First-principles data

Task: estimate the HSE06 result for a thin film exposing the (110) face of Al2PAs (approximately 8 Å thick, with N on the outermost As sites).
Answer: conduction band minimum below the vacuum level 3.69 eV

Task: estimate the sX-LDA result for the (001) surface plane of InSeO3F (P-1, No. 2) (thickness t = 19.6 Å).
Answer: conduction band minimum below the vacuum level 3.98 eV

Q: What does r²SCAN give for a 2D form of YZnPS?
A: The conduction band minimum below the vacuum level is 5.00 eV.

Task: estimate the PBEsol result for the (010) surface plane of Cd3Hg2STe4 (P1, No. 1) (thickness t = 9.0 Å).
Answer: conduction band minimum below the vacuum level 4.13 eV